DFT results

SevenNet-0 (machine-learned potential) predicts that TaCo4Al5 [P4/mmm] has a bulk modulus of 204 GPa.